DFT results

We ran HSE06 + Boltzmann transport with a constant mean free path on CsCl-type YAg (relaxed using the r2SCAN functional) (remark: not checked against measurements) and found that its transverse orbital magnetoresistance Δρ/ρ (averaged over three axes, with field times mean free path at 100 T nm) is 0.64 %, its transverse orbital magnetoresistance Δρ/ρ (averaged over three axes, with field times mean free path at 1000 T nm) is 20 %, its longitudinal orbital magnetoresistance Δρ/ρ (averaged over three axes, with field times mean free path at 100 T nm) is 0.22 % and its longitudinal orbital magnetoresistance Δρ/ρ (averaged over three axes, with field times mean free path at 1000 T nm) is 4.2 %. When the reaction O-H* + Ru(EtCp)2 → O-Ru(EtCp)* + EtCpH (Ru(EtCp)2 = bis(ethylcyclopentadienyl)ruthenium) at a full inhibitor layer of butylphosphonic acid (bound by BuPO3H2 + OH* → PC4H10O3* + H2O; 1.4 per nm²), less one molecule per cell, on amorphous WO3 with 4.1 OH per nm² (a model of tungsten's native oxide) (1.46 nm² cell, gas at 10 Pa) is calculated with transition-state theory on rev-vdW-DF2//r2SCAN+rVV10 (remark: not checked against measurements; one patch of a glass that a learned potential made; the separated products may be too high; with estimated vibrations), the Arrhenius activation energy of desorption of the gaseous product (250 °C) is 0.74 eV and the log10 of the rate constant of desorption of the gaseous product in s⁻¹ (250 °C) is 12.5. We ran r2SCAN on a substitutional lithium impurity at the zirconium site in m-zirconium(IV) oxide (most stable configuration of each charge state) (remark: not checked against measurements) and found that its relaxation volume (charge -1, Fermi level at the valence band top) is 3.2 Å³, its relaxation volume (charge -1, Fermi level at the conduction band bottom) is 3.1 Å³, its slope of the formation energy with tensile biaxial strain in the (001) plane (charge -1, Fermi level at the valence band top) is -4 meV/% and its slope of the formation energy with tensile strain under uniaxial stress along [100] (charge -1, Fermi level at the valence band top) is -98 meV/%. We ran scalar-relativistic MP2 on an isolated Cs⁰–Ir⁰ atom pair (lowest state found, referenced to the free atoms) (remark: not checked against measurements; lacks spin-orbit coupling, which matters here) and found that its interaction energy (1.2 Å apart) is 134.7 eV, its interaction energy (1.3 Å apart) is 84.70 eV, its interaction energy (1.4 Å apart) is 52.84 eV, its interaction energy (1.5 Å apart) is 32.32 eV, its interaction energy (1.6 Å apart) is 19.04 eV and its interaction energy (1.8 Å apart) is 5.047 eV. We ran B2GP-PLYP-D3(BJ)//ωB97X-D3(BJ) on the dissociative attachment process e + ScO(OH) → O⁻ + Sc(OH) in the gas phase (remark: not checked against measurements) and found that its thermochemical threshold energy at 0 K is 5.34 eV. We ran r2SCAN on an In atom (with a share of the trapped electrons; neighbours O at 2.27, 2.33 and 2.35 Å; nearest metal Zn at 3.32 Å; 1.66 Å from the defect) at an O vacancy (charge 0; the missing O was bonded to 2 In and 1 Ga; nearest metals In at 1.7 Å, In at 2.3 Å, Ga at 2.4 Å, Ga at 3.1 Å and Zn at 3.5 Å) in a-InGaZnO (In:Ga:Zn = 3:1:2) (remark: a learned potential made the glass; it may ionize in a larger cell) and found that its gain of s electrons in the atom's sphere (relative to the same atom without the defect) is 0.29. We ran optB86b-vdW on r2SCAN geometries on Mo2C in Pbcn and found that its formation energy (against diamond) is -0.2 eV per atom. When the elementary step *SiCl3N(C(CH3)(NCH3))(CH3) → *SiCl2N(C(CH3)(NCH3))(CH3) + *Cl over NiSi2(111) (Si-terminated) is calculated with harmonic transition-state theory on r2SCAN+rVV10//rev-vdW-DF2 (remark: the same calculation in rev-vdW-DF2 missed its lab check on barriers; the saddle is mainly another motion than the bond's breaking), the log10 of the backward rate constant in s⁻¹ (300 °C, per site at unit coverages) is -1.9 and the log10 of the reaction probability per collision from the gas (300 °C) is -4.0. We ran r2SCAN on an O atom (bonded to 2 In and 1 Ga at 1.86 to 2.05 Å) in a-InGaZnO (In:Ga:Zn = 2:1:2) (sample 1, generated by quenching, no defect introduced) (remark: such values missed their lab check; a learned potential made the glass) and found that its quadrupole coupling C_Q of ¹⁷O is 5.33 MHz and its field-gradient asymmetry η is 0.43. We ran scalar-relativistic Hartree-Fock on an isolated Cr⁰–As⁰ atom pair (lowest state identified, atoms colliding head-on, vs. initial relative kinetic energy) (remark: not checked against measurements) and found that its distance of closest approach (at 1000 eV) is 0.541 Å and its distance of closest approach (at 3000 eV) is 0.3814 Å. When a Cl atom (in C3H8ClOSi; bonded to Si) of the adsorbed product of the step O-Si(nPr)Cl2* + H2O → O-Si(nPr)Cl(OH)* + HCl (earlier: Si(nPr)Cl3 binds at O-H and loses Cl as HCl) on α-cristobalite SiO2(101) surface with 4.9 single silanol groups per nm² (surface coverage 0.61 nm⁻²) is calculated with HSE06 ΔSCF on r2SCAN+rVV10 geometries (remark: not checked against measurements; the product may have lower forms), the core-level Cl 2p3/2 binding-energy shift (relative to Cl bonded to Si in gaseous Si(nPr)Cl3) is -0.71 eV. Measurements on GaAs (F-43m) find a defect level above the valence band of 0.6 eV (for Ti, donor, substitutional, DLTS) and a defect level below the conduction band of 1 eV (for Ti, donor, substitutional, DLTS and capacitance transient). When a substitutional titanium impurity at the gallium site in gallium monoarsenide (M_tot = 0 μ_B at q = +1, M_tot = 1 μ_B at q = 0) is calculated with DD-r2SCAN, the transition level above valence band (+1/0) is 0.41 eV and the transition level below conduction band (+1/0) is 0.93 eV. We ran RPBE//r2SCAN+rVV10 on the reaction aniline → NHPh* + H* (by N-H scission) on clean Pt(111) surface (1.07 nm² supercell) (remark: r2SCAN+rVV10 missed its lab check on barriers; its electronic state is in doubt) and found that its activation barrier (from the adsorbed state) is 1.26 eV and its transition-state energy (relative to the separated reactants) is 1.07 eV. When the initial uptake of Ge2H6 with no inhibitor on bare Si(100), with buckled dimers (p(2×2)) versus amorphous Si2N2O with 1.7 NH2, 3.4 OH and 3.4 NH per nm² (gas-phase precursor at a pressure of 10 Pa) is calculated with transition-state theory on optB88-vdW//r2SCAN+rVV10 (no better than guessing on published processes) (remark: r2SCAN+rVV10 missed its lab check on sticking probabilities; first steps on ideal surfaces, not a film's selectivity; one patch of a glass that a learned potential made; the slab has a lower form; this approach missed its lab check on selectivity; uptake on Si2N2O is rough), the log10 of the uptake rate on bare Si over that on Si2N2O (400 °C) is 12.6 and the log10 of the uptake rate on bare Si over that on Si2N2O (500 °C) is 11.0. When Cl on O's site in amorphous Ga-Zn oxide (Ga:Zn = 5:1) (at an O site originally bonded to Ga at 1.83 Å, Ga at 1.84 Å, Ga at 1.92 Å, Fermi level at the conduction band minimum, against ½Cl2 and ½O2) is calculated with HISS (remark: a learned potential made the glass; not checked against measurements; one site in one model), the formation energy (charge +1) is 4.40 eV. We ran HSE06 on STHs (O-O peroxide defect, q = +2) in a-In-Ga-O (In/Ga = 3/1) (on atoms up to a few Å from an O site at the VB top, whose original bonds to In measured 2.02, 2.05 and 2.10 Å, Fermi level at the CB bottom, compared with the defect-free film) (remark: a learned potential made the glass; not checked against measurements, and a related check on crystals missed; one site in one model) and found that its formation energy (charge +2) is 2.73 eV. We ran PBE0-D3(BJ)//ωB97X-D3(BJ) on the gas-phase dissociative electron attachment e⁻ + SiF(OMe)2 → SiF(OMe) + OCH3⁻ (remark: not checked against measurements) and found that its thermochemical threshold energy at 0 K is 1.39 eV. When the gas-phase DEA reaction HfF4 + e⁻ → HfF3⁻ + F is calculated with PBE0-D3(BJ)//ωB97X-D3(BJ) (remark: not checked against measurements), the thermochemical threshold energy at 0 K is 5.64 eV. We ran ωB97X-D3(BJ) on the gas-phase reaction TiCl4 + Si(CH3)(OSiH3)3 → Ti(CH3)Cl3 + SiCl(OSiH3)3 (second reactant: a molecular model of a methyl; surface modeled: a low-k organosilicate) and found that its Ti-Cl distance (reacting bond in the first reactant) is 2.16 Å, its Ti-Cl Mayer bond order (reacting bond in the first reactant) is 1.20, its Hirshfeld charge on the Ti in the first reactant is 0.42 e, its Si-C distance (reacting bond in the second reactant) is 1.84 Å, its Si-C Mayer bond order (reacting bond in the second reactant) is 1.22 and its Hirshfeld charge on the Si at the reaction site in the second reactant is 0.57 e. We ran ωB97M-V//ωB97X-D3(BJ) on the gas-phase dissociative electron attachment e⁻ + TaCl4(OiPr) → TaCl4 + OiPr⁻ (remark: not checked against measurements) and found that its thermochemical threshold energy at 0 K is 2.40 eV. We ran PBEsol ΔSCF on r2SCAN+rVV10 geometries on a C atom (bonded to 3 H and Si) of intact adsorbed SiMeCl3 on clean (110) surface of RuAl (surface coverage 1.00 nm⁻²) (remark: its lab check passed, but had no case like this; at best metastable, as a reacted form is lower) and found that its core-level C 1s binding energy (from the Fermi level, calibrated to one measured line) is 284.95 eV. We ran harmonic transition-state theory on RPBE//rev-vdW-DF2 on CH3C(C)CH2(ads) → CH3C(C)CH(ads) + H(ads) on the Mo(110) surface and found that its log10 of the forward rate constant in s⁻¹ (200 °C) is 10.1, its log10 of the forward rate constant in s⁻¹ (300 °C) is 10.7, its log10 of the forward rate constant in s⁻¹ (400 °C) is 11.1 and its log10 of the backward rate constant in s⁻¹ (300 °C, per site at unit coverages) is 5.0. When the reaction CCNC* → C2* + CN* on Al/Co-terminated CoAl(110) is calculated with optB88-vdW//rev-vdW-DF2 (remark: not checked against measurements; the program warned about an electronic state), the reaction energy (each species adsorbed separately) is -0.67 eV. When N on O's site next to interstitial H in monoclinic HfO2 in P21/c (on the O site with 3 Hf neighbours at a mean 2.08 Å, net spin 1 μB at charge +3 and 0 μB at charge +2, in a metastable form at charge +2) is calculated with r2SCAN (remark: one charge is never the lowest (negative U); it has rearranged away from the named sites; the pair isn't bound at some charges; the host also self-traps holes; such energies were too low in their lab check), the vertical photoionization energy (hole release from charge +3) is 2.42 eV.